Computed values

Within DFT-LDA, PdCu4 (I4/m) is found to have a density of states within about 0.4 eV of the Fermi level of 0.332 states/eV per atom.